## monoclinic TaPuO4 [P2/c, no. 13]
r2SCAN meta-GGA results
net spin moment: 0.00 μB per atom

## monoclinic NpNa5Se6 [C2/m, no. 12]
r2SCAN+rVV10 results
net spin moment: 0.00 μB per atom

## AcAmB12 [P4/mmm]
r2SCAN meta-GGA results
net spin moment: 0.00 μB per atom

## trigonal CoFe2 [P-3m1, no. 164]
r2SCAN meta-GGA results
net spin moment: 2.43 μB per atom

## rhombohedral Zn3CdCs2F12 [R-3m, no. 166]
r2SCAN meta-GGA results
net spin moment: 0.11 μB per atom

## hexagonal FeMnLa3S7 [P6_3, no. 173]
r2SCAN meta-GGA results
net spin moment: 0.00 μB per atom

## monoclinic CuKCsBr4 [P2_1/m, no. 11]
r2SCAN+rVV10 results
net spin moment: 0.00 μB per atom

## BaFe4O7 [P63/m]
r2SCAN+U results
net spin moment: 0.00 μB per atom

## orthorhombic copper molybdate (CuMoO4) [Cmcm, no. 63]
r2SCAN+U results
net spin moment: 0.00 μB per atom

## orthorhombic NbFeTe4 [Pmn2_1, no. 31]
r2SCAN+rVV10 results
net spin moment: 0.18 μB per atom

## LiAc2NpS6 [P21/c]
r2SCAN meta-GGA results
net spin moment: 0.00 μB per atom

## AgCuF3 [Imma]
r2SCAN meta-GGA results
net spin moment: 0.20 μB per atom

## trigonal InNiCuF6 [P-31c, no. 163]
r2SCAN+U results
net spin moment: 0.00 μB per atom

## NaV(SO4)2 [C2/m]
r2SCAN+U results
net spin moment: 0.00 μB per atom

## monoclinic U2ScRb3S6 [C2/m, no. 12]
r2SCAN+rVV10 results
net spin moment: 0.50 μB per atom

## monoclinic Cr2Zr2Ge2C [C2/m, no. 12]
r2SCAN meta-GGA results
net spin moment: 0.00 μB per atom

## La3NiSiS7 [P1]
r2SCAN meta-GGA results
net spin moment: 0.00 μB per atom

## Li4Y3PaTe8 [R-3m]
r2SCAN+rVV10 results
net spin moment: 0.00 μB per atom

## rhombohedral IrCs4O6 [R-3c, no. 167]
r2SCAN meta-GGA results
net spin moment: 0.09 μB per atom

## monoclinic CuLi2O2F [C2/m, no. 12]
r2SCAN meta-GGA results
net spin moment: 0.00 μB per atom

## monoclinic Mo2NaO2Cl6 [C2/m, no. 12]
r2SCAN+U+rVV10 results
net spin moment: 0.00 μB per atom

## monoclinic PaCs2I4Cl2 [C2/m, no. 12]
r2SCAN+rVV10 results
net spin moment: 0.11 μB per atom

## triclinic IrAg2Cl2F4 [P-1, no. 2]
r2SCAN meta-GGA results
net spin moment: 0.00 μB per atom

## orthorhombic Pt2CoFe [Pmm2, no. 25]
r2SCAN meta-GGA results
net spin moment: 1.51 μB per atom

## monoclinic TiCe2K3Se6 [C2/m, no. 12]
r2SCAN+rVV10 results
net spin moment: 0.25 μB per atom

## rhombohedral Mn5Ba6O15 [R32, no. 155]
r2SCAN+U results
net spin moment: 0.00 μB per atom

## cubic CuTlCs2F6 [Fm-3m, no. 225]
r2SCAN meta-GGA results
net spin moment: 0.00 μB per atom

## CsNiScBr6 [P312]
r2SCAN+U+rVV10 results
net spin moment: 0.22 μB per atom

## orthorhombic VRaOF4 [Fdd2, no. 43]
r2SCAN+U results
net spin moment: 0.14 μB per atom

## Rb2LiAgF6 [Fm-3m]
r2SCAN meta-GGA results
net spin moment: 0.00 μB per atom

## monoclinic Pd6Zr5Hf [C2/m, no. 12]
r2SCAN meta-GGA results
net spin moment: 0.04 μB per atom

## cubic SnMnRb2Br6 [Fm-3m, no. 225]
r2SCAN+U+rVV10 results
net spin moment: 0.00 μB per atom